formula; symmetry; system; theory; remark; result
ScZrRu3Ni3; P-4m2; at 2.5 GPa; PET-MAD-S 1.6 (machine-learned potential); -; volume 13.7 Å³ per atom
tetragonal Ti4Ir5Ni intermetallic; P4/mmm; -; GGA-PBEsol; doubtful; "density of states within about 0.2 eV of the Fermi level 0.912 states/eV per atom; largest spin moment on one atom 0.083 μB"